HSE06 predicts that trigonal Zr2Ru [P-3m1] has a calculated band gap of 0.00 eV.

PBEsol predicts that monoclinic AlIn3SnO8 [Cm] has a calculated band gap of 1.47 eV.

HSE06 gives tetragonal TiPt5P [P4/mmm] (applied [110]–[001] shear of +2.25%) a calculated band gap of 0.00 eV.

HSE06 gives Ga2SbN2As [P3m1] a calculated band gap of 0.00 eV.

HSE06 predicts that Ga5P2As2Sb [R3m] (on the lattice of In5P2As2Sb) has a calculated band gap of 0.00 eV.

HSE06 gives HfGeS2 [R-3m] a calculated band gap of 0.00 eV.

In the lab, unstrained AlAs (zinc blende, F-43m) shows a band gap of 2.2 eV (300 K). HSE06 gives wurtzite aluminum arsenide (uniaxially strained by +2.4% along [0001]) a calculated band gap of 2.24 eV.

M08-SO predicts that RbK2H2F [I4/mmm] (-0.75% biaxial strain in the (001) plane) has a calculated band gap of 6.71 eV.